First-principles data

Calculations on trigonal Al$_{2}$TiRu$_{3}$ (No. 164) with DFT-PBEsol yield an E$_{form}$ of -0.72 eV/atom. As measured, CdSiAs2 (I-42d) has a formation enthalpy of -74.5 kJ/mol. Calculations on chalcopyrite cadmium silicon arsenide with PET-MAD-S 1.6 (machine-learned potential) yield an E$_{form}$ of -0.20 eV/atom. With PBE+D3(BJ), we obtain for orthorhombic ordered W$_{0.5}$Mo$_{0.5}$S$_{2}$ (No. 51) an E$_{form}$ of -0.98 eV/atom. Calculations on tetragonal Ba$_{2}$CaNBi (No. 123) with rSCAN (remark: doubtful: it includes the strain energy of another functional's geometry) yield an E$_{form}$ of -0.94 eV/atom.